First-principles data

[r2SCAN+rVV10] p(2×2) asymmetric-dimer phase of clean Si0.5Ge0.5(100), surface Si atom (bonded to 2 Si and Ge, and to N of the adsorbate; 0.7 Å below the adsorbate-free surface's top heavy atom) beside intact adsorbed N2H4, coverage 0.82 per nm² (remark: one random arrangement of the alloy): length of the Si–Si bond = 2.36 Å, d(Si–Ge) = 2.51 Å, r(Si_surf–N_ads) = 1.94 Å
[RPBE] germanium, Si-Si pair (Si(Ge)–Si(Ge)), at the measured lattice, charge 0, D3d symmetry: Si–Si bond length at the defect (64-site supercell, single k-point) = 2.360 Å